{"compound": "diffusion of the pair of substitutional Ta and a vacancy on Si sites along the (114)[1-10] symmetric tilt grain boundary in C11b MoSi2", "method": "GGA-PBEsol", "remark": "not checked against measurements; may depend on the cell's width; may be too low, as the bulk's cell is small", "migration barrier in the easiest direction minus the bulk's, plus the segregation energy [eV]": -2.39}
{"compound": "amorphous oxide with a metal composition of In:Ga:Zn = 1:1:2", "system": "O atom (bonded to 1 Ga and 2 Zn; to 1 In, 1 Ga and 2 Zn without the defect; 2.80 Å from the defect) at an O vacancy (charge 0; the missing O was bonded to 1 In and 2 Zn; nearest metals Zn at 1.9 Å, Zn at 2.0 Å, Ga at 2.7 Å, In at 2.7 Å and Zn at 3.5 Å)", "method": "r²SCAN", "remark": "such values missed their lab check; a learned potential made the glass", "C_Q (e²qQ/h) of ¹⁷O [MHz]": 3.80, "asymmetry ηQ of the quadrupole coupling tensor": 0.66}
{"compound": "HfO2 (hafnium(IV) oxide)", "space_group": "Pca21", "system": "polar orthorhombic structure, axes b < c < a, in shear on (001) along [010], other stresses relaxed", "method": "HSE06 on r2SCAN geometries", "remark": "the same calculation in r2SCAN missed its lab check", "theoretical strength in shear τth (estimated at the strain of the r²SCAN stress peak) [GPa]": 9.56}
{"compound": "a-Ga-Zn-O (cation ratio Ga:Zn = 1:5)", "system": "Ga atom (bonded to 5 O; to 4 O without the defect; 3.39 Å from the defect) at an O vacancy holding one H (charge +1; as H on metal; the missing O was bonded to 2 Ga and 1 Zn; nearest metals Ga at 1.7 Å, Zn at 2.0 Å, Ga at 2.9 Å, Zn at 3.1 Å and Ga at 3.4 Å)", "method": "r²SCAN", "remark": "such values missed their lab check; a learned potential made the glass", "NQCC C_Q for Ga-71 [MHz]": -23.1, "asymmetry ηQ of the quadrupole coupling tensor": 0.46}
{"compound": "amorphous InGaZnO4 of low density (5.24 g/cm³)", "system": "Ga atom (neighbours O at 1.82, 1.83 and 1.85 Å; H at 1.59 Å; nearest metal Zn at 2.86 Å; 1.59 Å from the defect) at an O vacancy with one H 2.5 Å away (charge -1; as H on metal; the missing O was bonded to 1 In and 2 Zn; the metals nearest to the vacant site are Zn at 1.2 Å, In at 1.9 Å, Zn at 2.8 Å, Ga at 3.1 Å and Ga at 3.4 Å)", "method": "LAK on r2SCAN geometries", "remark": "such values missed their lab check; a learned potential made the glass; metals trap two of the electrons, and in HSE06 such forms are almost never as stable as charge +1", "NQCC C_Q for Ga-71 [MHz]": 4.8, "asymmetry ηQ of the quadrupole coupling tensor": 0.20}
{"compound": "(OH + H)/Si(100)-(2×1) (one pair per dimer, all OH on one side of the row)", "system": "C atom (in a molecule with no bond to the surface; bonded to 3 H and C) of intact adsorbed SiMe3(OEt), coverage 0.85 per nm²", "method": "PBEsol ΔSCF on r2SCAN+rVV10 geometries", "remark": "not checked against measurements; the surface is metastable, as it has a lower form", "core-level C 1s binding-energy shift (relative to C bonded to 3 H and C in gaseous SiMe3(OEt)) [eV]": -0.32}
{"compound": "monoclinic zirconium(IV) oxide", "system": "interstitial hydrogen next to oxygen-site chlorine, charge -1, spin 1/2, on the O site with 3 Zr at a mean 2.09 Å, about C1 symmetry, nucleus: Zr with 6 O at 2.12 to 2.30 Å and 1 Cl at 2.47 Å, with the most spin", "method": "DD-PBE0 on HSE06 geometries", "remark": "hardly checked against measurements for such a metal; much of the isotropic part may be the PAW potential's error; the isotropic part is numerically unsure by about 3 MHz; the orbital term is left out, and may be large; the isotropic part lacks core polarization", "⁹¹Zr Fermi contact term A_iso [MHz]": 81.4}
{"compound": "Cu diffusion along the Σ7 (0001) twist grain boundary in hcp Ru", "method": "r²SCAN", "remark": "this method missed its lab check", "Em of the Cu–vacancy complex on Ru sites, ∥ [3-1-20] [eV]": 1.61, "Em of the Cu–vacancy complex on Ru sites, ∥ [-15-40] [eV]": 1.61}
{"compound": "reaction Ti(N(CH3)2)3(Cp)* → Ti(cyclo[CCHCHCHCH])(N(CH3)2)3* + H* on Si-terminated C54-TiSi2(111) precovered with 8.8 Cl per nm²", "system": "1.82 nm² cell", "method": "harmonic transition-state theory on rev-vdW-DF2", "remark": "this method missed its lab check on clean surfaces' barriers; the surface itself rearranges; the layer rearranges into a lower form than its reference; an adsorbed state may be short-lived; counts from the reactant's rearranged layer; the top may be too high, as its layer is in a higher form than the reactant's; may include a further rebuilding of the surface; may be too fast, as any rise to the separated fragments isn't counted", "log₁₀ of the forward rate constant kf (s⁻¹) at 200 °C": -15.4, "log₁₀ of the forward rate constant kf (s⁻¹) at 300 °C": -10.2, "log₁₀ of the forward rate constant kf (s⁻¹) at 400 °C": -6.5}
{"compound": "the reaction HCl* → Cl* + H* on Ni-terminated δ-Ni2Si(100) (axes b < a < c) precovered with 3.8 SiCl per nm²", "system": "1.05 nm² cell", "method": "rev-vdW-DF2", "remark": "this method missed its lab check on clean surfaces' barriers; the clean surface's value is doubtful", "transition-state energy relative to that on the clean surface, both referenced to the gas phase [eV]": -0.19}
{"compound": "grain boundary diffusion of Cl along the Σ5 (210)[001] symmetric tilt grain boundary in fcc Ir", "method": "RPBE", "remark": "the same calculation in r2SCAN missed its lab check", "Em of the Cl–vacancy complex on Ir sites, ∥ [001] [eV]": 2.07, "Em of the Cl–vacancy complex on Ir sites, ∥ [1-20] [eV]": 2.46, "barrier to chlorine migration by an interstitial or interstitialcy mechanism along [001] [eV]": 0.68, "barrier to chlorine migration by an interstitial or interstitialcy mechanism along [1-20] [eV]": 1.30}
{"compound": "h-boron nitride", "space_group": "P63/mmc", "system": "interstitial hydrogen next to boron-site beryllium, at the measured lattice, charge 0", "method": "r²SCAN", "Bader charge of one N atom 1.0 Å from the defect center [e]": -2.02, "avg. Bader charge (2 N sites, 2.0 Å from defect center) [e]": -2.26, "avg. Bader charge (2 B sites, 2.2 Å from defect center) [e]": 2.22, "avg. Bader charge (2 B sites, 2.6 Å from defect center) [e]": 2.22, "Bader charge of one N atom 2.7 Å from the defect center [e]": -2.22, "Bader charge of one N atom 2.9 Å from the defect center [e]": -2.22}
{"compound": "amorphous oxide with a metal composition of In:Ga:Zn = 5:1:6", "system": "O atom (neighbours Zn at 1.88 Å (which has 4 O), Zn at 1.95 Å (4 O), In at 2.14 Å (4 O); 2.34 Å from the defect) at an O vacancy with one H 2.6 Å away (charge -1; as H on metal; the missing O was bonded to 2 In and 2 Zn; the metals nearest to the vacant site are In at 1.6 Å, In at 1.9 Å, Zn at 2.6 Å, Zn at 2.7 Å and Zn at 2.9 Å)", "method": "HSE06 on r2SCAN geometries", "remark": "such values missed their lab check; a learned potential made the glass; it may ionize in a larger cell; metals trap two of the electrons, and in HSE06 such forms are almost never as stable as charge +1", "C_Q (e²qQ/h) of ¹⁷O [MHz]": 4.48, "asymmetry ηQ of the quadrupole coupling tensor": 0.36}
{"compound": "Al2O3 (amorphous, 7.2 surface OH per nm²)", "system": "surface Al atom (bonded to 5 O, and to N of the adsorbate; 1.8 Å below the adsorbate-free surface's top heavy atom) beside intact adsorbed W(NtBu)2(NMe2)2, coverage 0.45 per nm²", "method": "r2SCAN ΔSCF on r2SCAN+rVV10 geometries", "remark": "its lab check passed, but had no case like this; one small patch, and a learned potential made the glass; the surface is metastable, as it has a lower form; its calibration, in a metal, may not carry over; at best metastable, as a reacted form is lower", "Al 2p3/2 binding energy (referenced to the vacuum level of the adsorbate-free surface, calibrated to one measured line) [eV]": 79.42}
{"compound": "tetragonal (P42/nmc) ZrO2 with Al on 6.25% of the cation sites and Ta on 6.25% of the cation sites", "system": "clamped to the polar phase's (001) plane at -2% biaxial strain, in its own lowest orientation, one quasi-random Zr28Al2Ta2O64 cell", "method": "r²SCAN", "remark": "the same calculation in r2SCAN+rVV10 missed its lab check", "total energy relative to the ferroelectric orthorhombic (Pca2_1) film [meV per formula unit]": 5.8}
{"compound": "amorphous oxide with a metal composition of In:Ga:Zn = 5:1:3", "system": "O atom (bonded to 2 In, 1 Ga and 1 Zn; 3.97 Å from the defect) at an O vacancy holding two H (charge +2; as one H on metal and a hydroxyl; the missing O was bonded to 2 In, 1 Ga and 1 Zn; nearest metals In at 2.2 Å, Zn at 2.2 Å, In at 2.3 Å, Ga at 2.3 Å and In at 3.4 Å)", "method": "r²SCAN", "remark": "such values missed their lab check; a learned potential made the glass", "C_Q (e²qQ/h) of ¹⁷O [MHz]": 3.34, "asymmetry ηQ of the quadrupole coupling tensor": 0.80}
{"compound": "a bilayer of GaSe-type GaInTe2 (Te-Ga-In-Te from the bottom) midway between AbbA BaaB and AbbA CbbC stacking", "system": "sites lettered from the bottom, anions in capitals", "method": "DFT-LDA", "remark": "not checked against measurements", "energy relative to AbbA BaaB stacking [meV per unit cell]": 22.28, "vertical distance between the nearest atomic planes of adjacent layers [Å]": 3.354, "potential step (top vacuum minus bottom vacuum) [mV]": -204.7}
{"compound": "H-Ge(111) surface with each top Ge atom singly terminated", "system": "etch step (*Ge)SiH2F → *GeH + SiHF(g) (SiHF leaving), 1.25 nm² cell", "method": "HSE06-D3(BJ)//r2SCAN+rVV10", "remark": "its k-points omit Γ, so the gap may be too wide", "calculated band gap of the thin slab before the reaction step, including surface states [eV]": 1.82, "HOMO level of the slab before the etch step (E_vac = 0) [eV]": -4.97, "pre-reaction lowest unoccupied energy level of the slab with respect to vacuum [eV]": -3.15, "calculated HOMO–LUMO gap of the thin slab after the step (including surface states, any gaseous product removed) [eV]": 1.82, "highest occupied orbital energy ε_HOMO of the slab relative to E_vac (post-step, any volatile product removed) [eV]": -4.87, "lowest unoccupied orbital energy ε_LUMO of the slab relative to E_vac (post-step, any volatile product removed) [eV]": -3.05}
{"compound": "a-In-Zn-O (cation ratio In:Zn = 5:1)", "system": "In atom (with a share of the trapped electrons; neighbours O at 2.09, 2.12, 2.18 and 2.25 Å; nearest metal In at 2.94 Å; 1.93 Å from the defect) at an O vacancy with one H 2.8 Å away (charge -1; as H on metal; the missing O was bonded to 3 In; the metals nearest to the vacant site are In at 1.5 Å, In at 1.9 Å, In at 2.3 Å, In at 2.8 Å and In at 3.4 Å)", "method": "r²SCAN", "remark": "such values missed their lab check, which had only other elements; a learned potential made the glass; metals trap two of the electrons, and in HSE06 such forms are almost never as stable as charge +1; the sign means little, as η is near 1", "¹¹⁵In quadrupolar coupling constant C_Q [MHz]": -179, "asymmetry ηQ of the quadrupole coupling tensor": 0.94}
{"compound": "ZrI4* + AlI3* → AlI4* + ZrI3* on the Al-terminated D023 ZrAl3(110) surface", "method": "optB88-vdW//rev-vdW-DF2", "remark": "this method puts whole depositions too far uphill", "reaction energy for separately adsorbed reactants and products [eV]": 1.27}
{"compound": "rutile germanium(IV) oxide", "space_group": "P42/mnm", "system": "interstitial tantalum, in the lowest form on its migration path", "method": "DD-r2SCAN", "remark": "a rival form or path lies close; not checked against measurements", "defect relaxation volume in charge state +3 at EF = E_VBM [Å³]": 31.3, "relaxation volume of the defect with charge +3, electron chemical potential at the CBM [Å³]": 56.4}
{"compound": "HfZrO4", "space_group": "Pc", "system": "Sc on Hf's site next to a vacancy of O, polar orthorhombic phase, Hf and Zr in alternate (001) planes, charge +2, spin 1/2, on the O site with 2 Hf and 1 Zr at a mean 2.11 Å, about C1 symmetry, nucleus: Hf with 7 O at 2.06 to 2.26 Å, 3.16 Å from the atom with the most spin", "method": "DD-PBE0 on HSE06 geometries", "remark": "the isotropic part lacks core polarization", "isotropic component of the ¹⁷⁷Hf hyperfine tensor [MHz]": -1.46, "¹⁷⁷Hf dipolar HFC A_dip (A∥ = A_iso + 2A_dip) [MHz]": 0.26}
{"compound": "gas-phase dissociation MgPhCl⁺ (rearranged) → MgPh⁺ + Cl", "method": "ωB97M-V//ωB97X-D3(BJ)", "remark": "not checked against measurements", "dissociation energy (T = 0 K) [eV]": 3.12}
{"compound": "α-quartz SiO2(10-10) (7.6 vicinal silanols nm⁻²)", "system": "band of the Si-O stretch of OH bonded to Si (mixed with the motion of the slab's own bonds; bend of OH bonded to Si; the 2nd highest in wavenumber of 3 such; 2 modes per cell) at the reacting site after the step O-H* + HfCl4 → O-HfCl3* + HCl, 1.3 nm² cell", "method": "GGA-PBEsol", "remark": "such values missed their lab check in r2SCAN+rVV10; the product may have lower forms; less sure, as it couples to atoms that were held", "intensity-weighted band center in the harmonic approximation [cm^-1]": 913}
{"compound": "GaSb (gallium(III) antimonide)", "system": "V_Sb, charge +1", "method": "r²SCAN", "remark": "a lower structure may have been missed; this charge state may not be the stable one", "vacancy–Ga distance (2 nearest Ga atoms) [Å]": 2.09, "distance from the vacancy site to the 3rd–4th closest Ga atoms [Å]": 3.11}
{"compound": "adsorbate-free Co (0001) facet", "system": "Si atom (bonded to 3 Co of the surface) of reacted SiI4 (split into Si (on Co) and 4 × I (on Co)), coverage 1.19 per nm²", "method": "RPBE ΔSCF on r2SCAN+rVV10 geometries", "remark": "not checked against measurements; other products may be lower", "work-function-corrected Si 2p3/2 binding energy shift vs. Si with 4 bonded I neighbours in SiI4 vapour (Φ of the adsorbate-free surface added) [eV]": -4.67}
{"compound": "shorted metal/ferroelectric/metal capacitor with a tetragonal BaTiO3 (001) film (space group P4mm) between a SrO-ended SrRuO3(001) bottom contact and a Pd(001) top contact", "system": "17 cation planes thick, ending in TiO2, cubic perovskite SrRuO3 and fcc Pd strained to fit the film, abrupt single-domain model, polarized away from the top interface, at the interface that the polarization points toward", "method": "r2SCAN+rVV10", "remark": "not checked against measurements", "area-normalised count of contacts from film titanium to electrode strontium [per nm²]": 25.4, "length of the shortest contact between titanium in the film and strontium in the electrode [Å]": 3.40, "avg. contact length, film Ti to electrode Sr [Å]": 3.40, "area-normalised count of contacts from film barium to electrode strontium [per nm²]": 6.4, "length of the shortest contact between barium in the film and strontium in the electrode [Å]": 3.99, "avg. contact length, film Ba to electrode Sr [Å]": 3.99}
{"compound": "ordered Mg0.5Zn0.5O", "space_group": "Pmc21", "system": "interstitial boron, an ordered alloy", "method": "r2SCAN with HSE06 band edges", "remark": "a lower state may be missing", "max. stable charge state q [e]": 3, "lowest value of q among the stable charge states [e]": 0.00}
{"compound": "amorphous oxide with a metal composition of In:Ga:Zn = 3:2:1", "system": "In atom (bonded to 6 O; 3.47 Å from the defect) at interstitial H (charge -1; as a hydroxyl; nearest metals Ga at 2.6 Å, In at 2.7 Å, In at 2.8 Å, In at 3.0 Å and In at 3.4 Å)", "method": "r²SCAN", "remark": "such values missed their lab check, which had only other elements; a learned potential made the glass; it may ionize in a larger cell; metals trap two of the electrons, and in HSE06 such forms are almost never as stable as charge +1", "¹¹⁵In quadrupolar coupling constant C_Q [MHz]": -231, "asymmetry ηQ of the quadrupole coupling tensor": 0.69}
{"compound": "a-In-Ga-O (cation ratio In:Ga = 3:1)", "system": "O atom (bonded to 4 In; 3.44 Å from the defect) at an O vacancy (charge 0; the missing O was bonded to 3 In and 1 Ga; nearest metals In at 1.8 Å, In at 2.0 Å, Ga at 2.1 Å, In at 2.7 Å and Ga at 3.7 Å)", "method": "HSE06 on r2SCAN geometries", "remark": "such values missed their lab check; a learned potential made the glass; it may ionize in a larger cell", "C_Q (e²qQ/h) of ¹⁷O [MHz]": -3.58}
{"compound": "initially unpassivated silver (111) surface with oxygen adsorbed to an areal density of 4.6 atoms/nm²", "system": "reaction H2O(g) → O(surface) + H2(g), 0.86 nm² cell", "method": "r2SCAN+rVV10", "remark": "this method missed its lab check; a rebuilt layer, which a real surface needn't reach", "mean reaction energy between zero coverage and this coverage [eV]": 1.90}
{"compound": "reaction AlH(CH3)2* → Al(CH3)2* + H* on Al-terminated RuAl(100) precovered with 2.5 Me-amd per nm²", "system": "1.61 nm² cell, Me-amd: N,N'-dimethylacetamidinate", "method": "harmonic transition-state theory on optB88-vdW//rev-vdW-DF2", "remark": "the same calculation in rev-vdW-DF2 missed its lab check on clean surfaces' barriers", "log₁₀ of the forward rate constant kf (s⁻¹) at 200 °C": 4.2, "log₁₀ of the forward rate constant kf (s⁻¹) at 300 °C": 5.8, "log₁₀ of the forward rate constant kf (s⁻¹) at 400 °C": 7.0, "log10 of the backward rate constant in site⁻¹ s⁻¹ at 300 °C and unit coverages": 11.0, "log10 of the reactive sticking probability at 300 °C, assuming no blocking by the layer": 0.0}